[r²SCAN-D4/SMD//B3LYP-D4] Ti(OH)₃–OTi(OH)₃ + H2O (aqueous Ti–O cleavage, TiO₂ cluster model), 1 further explicit water, in pure water, hydrolysis (remark: this method missed its lab check; the metal has fewer neighbors than in many solids, so may react far more easily than its film; the metal may hold too few waters; ωB97M-V's barriers on metals are below measured ones; forms with a further bridge, which can be much lower, were left out): ΔG‡(25 °C, largest rise from reactants or any earlier minimum) = 38.8 kJ mol⁻¹, log10(k_Eyring/s⁻¹) per bond at 25 °C in pure water = 6.0